| compound | system | functional | remark | desorption energy of the gaseous product [eV] |
|---|---|---|---|---|
| α-quartz SiO2(10-10) at 7.6 vicinal silanol groups/nm² | etch step (*O)2SiF2 + HF(g) + H2O(g) → (*O)SiF3 + *OH + H2O(g) (HF breaking the Si-O back bond, with H2O as the proton's relay; once the site has reacted with 1 HF), 1.31 nm² surface cell | r2SCAN+rVV10 | not checked against measurements; a better way to the gas may need less | 0.09 |